Computed values

crystal; symmetry; case; method; remark; result
CaBiZnVO6; Ama2; -; DFT-r2SCAN; -; "theoretical density 5.22 g/cc; formation energy ΔEcp relative to the most competing phases 90 meV/atom; cohesive energy Ec 5.01 eV per atom"
CsTaS3; Cmc21; -; r2SCAN+rVV10; -; magnetic moment 0.00 μB per atom
BaLa12; P-3; -; r2SCAN+rVV10; -; enthalpy of formation -0.01 eV per atom
BaRh2P4; Fddd; -; DFT-r2SCAN; -; average volume per atom 18.8 Å³ per atom
Y2Be2FeSi2O10; P21/c; (102) surface; DFT-r2SCAN; -; surface energy 1.40 J m⁻²
Ge7Si8SeS32; P2; -; r2SCANh; -; enthalpy of formation -0.52 eV per atom
SrRh4Si3; P4/mmm; -; DFT-r2SCAN; -; average volume per atom 16.7 Å³ per atom
Sr3Te2Br2; R-3m; -; DFT-HSE06; -; calculated minimum vertical gap between the valence and conduction bands 3.84 eV
ZrTiNi6; P63/mmc; -; DFT-r2SCAN; -; enthalpy of formation -0.42 eV per atom
Aurivillius-phase Bi2W2O9; Pbcn; -; DFT-r2SCAN; -; calculated minimum vertical gap between the valence and conduction bands 2.88 eV
Ru5Al6; Immm; -; DFT-r2SCAN; -; enthalpy of formation -0.63 eV per atom
NaCaSbO4; Pnma; (101) surface plane; DFT-r2SCAN; may be polar; surface energy 1.02 J m⁻²